First-principles data

| Crystal | Symmetry | System | Theory | Remark | Result |
|---|---|---|---|---|---|
| an O vacancy with added H near the interface of amorphous HfO2 on amorphous Al2O3 | - | 1.9 Å into the amorphous HfO2 from interface 1 | r²SCAN | one site in one model; not checked against measurements | hydrogen binding energy (positive when bound, relative to the free atom) for a charge-conserving reaction at q = +1 3.83 eV; hydrogen binding energy (positive when bound, relative to the free atom) for a charge-conserving reaction at q = 0 3.55 eV; hydrogen binding energy (positive when bound, relative to the free atom) for a charge-conserving reaction at q = -1 3.61 eV; energy required to remove the H atom to a free atom, with the Fermi level at the CBM of amorphous HfO2 2.91 eV |
| perovskite BaTiO3 with 1 Ba replaced by Ca and 1 Ti by Zr in a supercell of 8 formula units | - | one special quasirandom structure relaxed to zero stress, space group R3m, pseudocubic a ≤ b ≤ c | PBEsol | not checked against measurements; the cell is polar, so this may be a frozen ferroelectric's response; includes local shifts around the defects | ionic polarisation (point-charge model, formal valences) 24.5 μC cm⁻² |
| reaction Ru(acac)2(CO)2* → Ru(acac)(CO)2* + acac* on Ru(10-11) | - | acac: acetylacetonate | RPBE//rev-vdW-DF2 | - | activation energy from the adsorbed reactant 0.06 eV; transition-state level on the energy profile, with the gas-phase reactant as zero -0.16 eV |
| amorphous In-Zn oxide (In:Zn = 1:5) | - | O atom (bonded to 4 Zn; 3.53 Å from the defect) at an O vacancy (charge +2; the missing O was bonded to 4 Zn; nearest metals Zn at 1.9 Å, Zn at 2.0 Å, Zn at 2.1 Å, Zn at 2.9 Å and Zn at 3.3 Å) | r²SCAN | such values missed their lab check; a learned potential made the glass | ¹⁷O quadrupolar coupling constant C_Q -2.60 MHz; quadrupolar asymmetry 0.40 |
| GaAl3P4 | P-43m | Si on Ga's site, an ordered alloy | r²SCAN with HSE06 band edges | this method missed its lab check | highest stable charge state 1 e; lowest stable defect charge state 0.00 e |
| aqueous Hf-O scission with the HF/H3O⁺ pair as the etchant (HfF3-OHf(OH)3 cluster for HfO2) | - | with 3 extra waters treated explicitly, 1 mol L⁻¹ preassembled etchant, metal first coordinates the incoming group | PBE0-D3(BJ)/SMD//B3LYP-D4 | this method missed its lab check; includes the metal's uptake of water; the metal may hold too few waters; forms with a further bridge, which can be much lower, were left out | relative Gibbs energy of TS1 (Hf-F formation, 25 °C, separated reactants taken as zero) -89.9 kJ/mol; intermediate free energy referenced to the free reactants (bond not yet broken, entering group other than water bonded to the metal, 25 °C) -165.1 kJ/mol; Gibbs free energy of TS2 (Hf–O bond cleavage) relative to the separated reactants at 25 °C -116.2 kJ/mol; Gibbs free energy of the product complex relative to the separated reactants at 25 °C -157.8 kJ/mol |
| reaction Al(Me-amd)* → Al* + Me-amd* on Al/Cu-terminated η2-CuAl(001) (axes b < c < a) | - | Me-amd: N,N'-dimethylacetamidinate | harmonic transition-state theory on rev-vdW-DF2 | this method missed its lab check on barriers; the barrier may be far too high, as the path may not begin at the reactant's lowest pose; DFT didn't follow the whole path | log10 of the forward rate constant in s⁻¹ at 200 °C 8.3; log10 of the forward rate constant in s⁻¹ at 300 °C 9.3; log10 of the forward rate constant in s⁻¹ at 400 °C 10.0; log10 kb (s⁻¹ per site, unit coverages) at 300 °C 5.1 |
| amorphous InGaZnO_x (In/Ga/Zn molar ratio 1/4/1) | - | O atom (bonded to 3 Ga at 1.85 to 1.97 Å), no defects, quench #7 | r²SCAN | such values missed their lab check; a learned potential made the glass | ¹⁷O quadrupolar coupling constant C_Q 6.26 MHz; quadrupolar asymmetry 0.25 |
| Mg_Ga + H near the interface of amorphous SiO2 on amorphous InGaZnO4 | - | a-InGaZnO4 side of interface 1, d = 2.7 Å | r²SCAN | one site in one model; not checked against measurements | reaction energy of passivation with H2 as the atomic reservoir, EF at midgap of amorphous InGaZnO4 (negative if exothermic) -2.04 eV |
| pentatitanium trisilicide | P6_3/mcm, #193 | V_Si–He complex, He coordinated by 2 Ti, vacancy formation energy included, He referenced to He gas and removed Si to elemental Si | PBEsol on rescaled r²SCAN geometries | not checked against measurements | solution energy without ZPE correction 5.36 eV; solution energy including r2SCAN zero-point energy 5.43 eV |
| 4H-silicon carbide | P6_3mc, #186 | magnesium-vacancy pair (Mg_Si–V_Si), at the h site of Si and the k site of Si, spin moment 2 μB in charge state -2 and 3 μB in charge state -3 | DD-r²SCAN | the same atoms are lower as another defect; the spin is unsure; may be a broken-symmetry spin state; the pair isn't bound at some charges; such values missed their lab check | vertical transition energy for radiative electron capture, initial charge state -2 0.92 eV; optical ionization energy (vertical) for electron detrapping from charge -3 1.43 eV; vertical emission energy for radiative hole capture at charge state -3 2.08 eV; vertical excitation energy from the VBM to the defect level, initial charge state -2 2.58 eV |
| 0°-aligned MgCl2-on-PtSe2 heterobilayer shifting laterally from AbC AbC to AbC BcA registry | - | stacking written from the bottom layer up, anion sites capitalized, lattice mismatch fully accommodated by strain | rev-vdW-DF2 | not checked against measurements; sensitive to the choice of valence shells | interlayer binding energy (in AbC BcA stacking) 13.61 meV/Å²; sliding barrier out of AbC BcA stacking 12.07 meV per unit cell; sliding barrier per area (out of AbC BcA stacking) 1.026 meV/Å²; sliding barrier relative to AbC AbC stacking 10.97 meV per unit cell; peak interlayer shear stress (out of AbC BcA stacking) 236 MPa |
| gas-phase abstraction SiH(N(CH3)2)3 + Cl → Si(N(CH3)2)3 + HCl | - | - | PBE0-D3(BJ)//ωB97X-D3(BJ) | - | enthalpy of reaction at 298 K -48.2 kJ/mol |
| 3C-gallium phosphide | - | oxygen-vacancy pair (O_P–V_Ga), charge 0, spin 1, about C3v symmetry, nucleus: P with 4 Ga at 2.36 to 2.37 Å, 3.91 Å from the atom with the most spin, mean of 3 alike | PBEsol on HSE06 geometries | the isotropic part lacks core polarization; in a test radical the isotropic part was over 25% off the all-electron value | isotropic ³¹P hyperfine coupling constant 10.7 MHz; anisotropic part of the ³¹P hyperfine tensor, (A∥ − a_iso)/2 7.10 MHz |
| substitutional zinc (Zn_Hf) near the interface in an amorphous HfO2-on-In3GaZn2O8 stack, both layers amorphous | - | 2.5 Å from interface 2 in a-HfO2, coordinated by 7 O | r²SCAN | one site in one model; a metastable level in HSE06; includes a wider rearrangement of the stack; involves a charge at which the stack's own anions bond to each other; the same calculation in HSE06 missed its lab check | E(0/-1) − EV, with EV of amorphous In3GaZn2O8 0.88 eV |
| germanium-I | - | vacancy-hydrogen pair (V_Ge–H_i), at the measured lattice, charge -2, spin 1/2, about Cs symmetry, nucleus: Ge with 4 Ge at 2.46 to 2.52 Å, 4.47 Å from the atom with the most spin, mean of 2 alike | HSE06 | probably depends on the cell's size; sensitive to the k-mesh; the isotropic part lacks core polarization | ⁷³Ge Fermi contact hyperfine interaction -5.85 MHz; b(⁷³Ge) (hyperfine tensor with A∥ = a + 2b) -0.80 MHz |
| α-aluminum oxide | R-3c, #167 | chlorine-nitrogen pair (Cl_O–N_O), charge +1, spin 1/2, about C1 symmetry, nucleus: O with 4 Al at 1.87 to 1.97 Å, 2.81 Å from the atom with the most spin | PBEsol on HSE06 geometries | - | isotropic hyperfine parameter a for ¹⁷O -3.10 MHz; uniaxial hyperfine constant b of the oxygen-17 nucleus (A∥ = a + 2b) -3.34 MHz; e²qQ/h for ¹⁷O 2.29 MHz; spin density integrated over the atom's Voronoi cell 0.018 electrons |
| β-phase Si3N4(0001) at coverages of 6.0 NH2 nm⁻² and 6.0 NH nm⁻² | - | reaction N-AlMeCl* + N2H4 → N-AlCl(NHNH2)* + CH4 (co-reactant's ligand exchange; following N-H* + AlMe2Cl → N-AlMeCl* + CH4; the grafted Al is bonded to one N and two NH2 of the surface), 1.50 nm² supercell | RPBE//r²SCAN+rVV10 | r2SCAN+rVV10 missed its lab check on barriers | activation energy from the adsorbed state 1.54 eV; transition state energy ETS referenced to the non-interacting reactants 1.45 eV; activation barrier for the reverse reaction, starting from the adsorbed products 1.95 eV |
| I-doped wurtzite CdSe (P6₃mc) with I on 2.78% of the Se sites (4.9×10²⁰ cm⁻³) | - | periodically repeated neutral impurity, at the pure host's r2SCAN+rVV10 lattice constants, SOC not included | HSE06 on r²SCAN geometries | not checked against measurements | free-electron count per dopant 1; computed forbidden energy gap of the dopant-free host 1.556 eV |
| reaction MoH2Cp2* → MoH2(cyclo[CCHCHCHCH])(Cp)* + H* on Mo(321) precovered with 10.8 O per nm² | - | surface cell area 1.67 nm² | rev-vdW-DF2 | this method missed its lab check on clean surfaces' barriers; an adsorbate's ring lies on the surface, and has nearly left its metal; an adsorbed state may be short-lived; it may split as it lands; the barrier may be too low, as DFT didn't follow the whole path; the path may rise further; only an estimate, as no saddle converged | activation energy from the adsorbed reactant 0.40 eV |
| pristine cobalt (0001) substrate | - | Pt atom (bonded to 7 C) of intact adsorbed Pt(MeCp)Me3, surface coverage 1.19 nm⁻² | r²SCAN+rVV10 | at best metastable, as a reacted form is lower | minimum bond distance r_min(Pt–C) 2.04 angstrom; largest bond length d(Pt–C) 2.40 angstrom; Δz above the uppermost heavy atom of the adsorbate-free surface 4.4 angstrom |
| Sc_Co defect 0.1 Å beneath the Co/Si-terminated (100) surface of CoSi | - | Sc displaced from the lattice site after relaxation | RPBE on rescaled rev-vdW-DF2 geometries | the same calculation in rev-vdW-DF2 missed its lab check on pure metals | segregation energy relative to the equivalent site 4.3 Å below the surface (negative if this site is favored) -2.35 eV |
| amorphous InGaZnO_x (In/Ga/Zn molar ratio 2/1/2) | - | O atom (bonded to 1 In, 1 Ga and 2 Zn; 3.87 Å from the defect) at an O vacancy holding one H (charge -1; as H on metal; the missing O was bonded to 1 In, 1 Ga and 1 Zn; nearest metals Ga at 1.8 Å, Zn at 1.9 Å, Zn at 2.5 Å, In at 2.7 Å and Ga at 3.6 Å) | r²SCAN | not checked against measurements; a learned potential made the glass; it may ionize in a larger cell; metals trap two of the electrons, and in HSE06 such forms are almost never as stable as charge +1; without the cell's charged background, about 0.2 eV higher per unit of positive charge; with the core hole its sign may differ | O 1s binding energy shift in the initial-state approximation, relative to the O mean in the pristine film 0.70 eV; O 1s binding energy shift in the initial-state approximation, relative to the same atom without the defect -0.20 eV |
| cubic boron arsenide | F-43m, #216 | tantalum at an interstitial site, at the global minimum of its migration energy profile | r²SCAN | not checked against measurements | lowest eigenvalue of the elastic dipole tensor in charge state +1, with the Fermi level at the VBM (positive for lattice expansion) 12.4 eV; elastic dipole P_mid (intermediate eigenvalue, positive for outward expansion of the crystal), charge +1, EF = VBM 12.4 eV; largest elastic dipole eigenvalue at charge +1, Fermi energy at the valence-band maximum (positive if the lattice expands) 40.0 eV |